Calculated properties

Within HSE06+D3, Ag2GeSeS2 in Cmc2_1 is found to have an E_f of -0.26 eV atom⁻¹.
WNbB in Cmcm was studied in r²SCAN, where its net spin moment equals 0.00 Bohr magnetons per atom.
ThCu2Sr2Se5 in C2/m was studied in r2SCAN+rVV10, where its net spin moment equals 0.00 Bohr magnetons per atom.
Within r²SCAN, RuNiLaSrO6 in Pc is found to have a phonon MFP at 50% of cumulative κ_L at 300 K from the Boltzmann transport equation with r2SCAN of 61.9 nm and a four-phonon scattering rate of heat-carrying phonons normalized to their total rate at 300 K (Boltzmann equation, r2SCAN functional) of 5.7 %.
Within r2SCAN+U, Mo2MgO5 in Cmcm is found to have a shear modulus of elasticity of 60 GPa and a Young's modulus E of 160 GPa.
β-bismuth tetratitanate was studied in Meep, on r2SCAN with the gap of HSE06, where its flat-lens zone efficiency η under 532 nm illumination equals 56.6 %.
The (100) surface plane of Al2Hf3 in P4_2/mnm was studied in r²SCAN, where its work function equals 3.88 eV.
Within Boltzmann equation in r2SCAN+rVV10, with Te's mass set to 28.1, Sc2SiTe in R-3m (temperature: 300, mass of: Te, mass: 28.1) (remark: without scattering by electrons; metallic, and in good metals electrons carry most of the heat; the lattice part leaves out scattering by electrons, so may be too high) is found to have a r2SCAN lattice thermal conductivity κ_lat in the b direction at 300 K from the Boltzmann transport equation with one element's mass altered of 22.19 W/m·K and a r²SCAN Boltzmann transport lattice thermal conductivity κ_lat along c at 300 K with an artificial mass for one element of 20.43 W/m·K.